At the PBEsol level, V2Al5 in P4/mbm (ε_biax = +0.5% in the (001) plane) shows a volume of 16 Å³ per atom.

At the PBE level, K2Hg3Ge2Te8 in C2 shows a volume of 39 Å³ per atom.